Formula  Symmetry  Case  Functional  Remark  Result
amorphous Mn47P24Sc15Co14  -  -  r²SCAN  a learned potential made the glass  density 5.499 g/cm³; mean coordination by solid-angle shells 11.550; mean bond length by solid-angle shells 2.704 Å; formation energy -0.447 eV/atom
As1 Au1 V6  Pm-3  197Au Mössbauer effect  r²SCAN  -  quadrupole splitting (Au) 0.50 mm/s; field gradient Vzz (Au) 4.69 ×10²¹ V/m²; field gradient's asymmetry (Au) 0.00
YFeGe2O7  C2/m  -  r2SCAN + SOC  -  orbital moments (spins along [0.28 0 1], Fe) 0.015 μB; orbital moments (spins along [1 0 0.03], Fe) 0.014 μB
Ag1 Sc1 Sr1 Te3  P2_1/m  -  HSE06 + SOC  -  undoped Seebeck coefficient (best conducting, 600 K) 19 μV/K